formula & symmetry & system & expt. & method & remark & result \\
\hline
Pb4GaTaO8 & Cmmm & at 2 GPa & - & HSE06 hybrid DFT & - & theoretical min. direct gap 2.683 eV \\
C$_{7}$H$_{7}$NO$_{2}$S$_{4}$ & P2$_{1}$/c & at 2 GPa & - & HSE06+D3 & - & theoretical min. direct gap 2.141 eV \\
AlGa$_{3}$Se$_{3}$Te & P3m1 & at 3 GPa & - & HSE06+D3 & - & theoretical min. direct gap 1.508 eV; hole effective mass m$_{h}$* harmonically averaged over directions 0.276 mₑ \\
C$_{8}$H$_{6}$N$_{2}$O$_{2}$S$_{4}$ & P$\bar{1}$ & - & - & optB86b-vdW & - & theoretical min. direct gap 1.279 eV \\
AgAuS$_{4}$SiZn & I$\bar{4}$ & -1% biaxial strain parallel to (001) & - & r2SCAN meta-GGA & - & theoretical min. direct gap 1.348 eV \\
Ag$_{2}$BiScSe$_{4}$ & Amm2 & - & - & PBE0 & - & theoretical min. direct gap 2.168 eV; median energy of optical transitions 4.959 eV \\
TeZn & I4/m & - & TeZn (F-43m): band gap = 2.26 eV (bulk) & DD-RSH-CAM & - & theoretical min. direct gap 2.398 eV \\
MgPb$_{2}$S$_{4}$Zn & Pmm2 & - & - & HSEsol & - & theoretical min. direct gap 1.818 eV \\
CdHg$_{3}$S$_{3}$Se$_{3}$Zn$_{2}$ & Cm & - & - & HSE06 hybrid DFT & - & theoretical min. direct gap 0.937 eV \\
Sc2Ga2SnO8 & C2/m & - & - & evGW0@r2SCAN & - & theoretical min. direct gap 5.517 eV \\
Ge$_{6}$PbSi$_{5}$ & C222 & - & - & HSE06 hybrid DFT & - & theoretical min. direct gap 0.762 eV \\
CdSe$_{5}$Sn$_{4}$ & I4/m & -0.75% biaxial strain parallel to (001) & - & HSE06 hybrid DFT & - & theoretical min. direct gap 0.364 eV \\
BaSr2CaSb2O & I4mm & - & - & HSE06 hybrid DFT & - & theoretical min. direct gap 1.529 eV \\
AsCd$_{3}$Cl$_{3}$ & Pm & - & - & HSE06 hybrid DFT & - & theoretical min. direct gap 1.560 eV; Hill-averaged shear modulus G$_{H}$ 7.11 GPa; Young's modulus E in the Hill approximation 18.91 GPa; VRH Poisson's ratio 0.330; v$_{L}$ (polycrystal) 2.743 km s⁻¹; transverse acoustic velocity v$_{T}$ in polycrystalline form 1.381 km s⁻¹ \\
AsBa$_{2}$Ge$_{2}$P$_{3}$ & C2 & uniaxial [001] strain of -0.8% & - & vdW-DF-C09 & - & theoretical min. direct gap 0.437 eV \\
CdMgS$_{6}$Zn$_{4}$ & P3m1 & - & - & HSE06 hybrid DFT & - & theoretical min. direct gap 2.854 eV; hole effective mass m$_{h}$* harmonically averaged over directions 0.652 mₑ \\
C$_{14}$H$_{12}$N$_{2}$S$_{4}$ & P$\bar{1}$ & - & - & SCAN0 & - & theoretical min. direct gap 2.494 eV \\
Na2CN2 & C2/m & +2% biaxial strain in the (001) plane & - & SCAN0 & - & theoretical min. direct gap 5.416 eV \\
AsBiTe$_{3}$ & R3m & - & - & r2SCAN+rVV10 & - & theoretical min. direct gap 0.496 eV \\
Cd$_{6}$MgTe$_{7}$ & R3m & - & - & B1WC & - & theoretical min. direct gap 1.571 eV \\
Be$_{5}$Hg$_{3}$S$_{7}$Se & P3m1 & +2.4% (10$\bar{1}$0) biaxial strain, out-of-plane dimension fixed & - & DFT-LDA & doubtful: the gap is so narrow that the bands may be crossed or inverted & theoretical min. direct gap 0.129 eV \\
C$_{16}$H$_{28}$N$_{2}$O$_{2}$Zn & C2 & - & - & DSH & - & theoretical min. direct gap 5.802 eV \\
CS14 & R-3m & -1.5% biaxial strain in the (0001) plane & - & BEEF-vdW & - & theoretical min. direct gap 2.750 eV \\
S$_{5}$Se$_{2}$TeZr$_{4}$ & Cm & - & - & evGW0@r2SCAN & - & theoretical min. direct gap 1.106 eV \\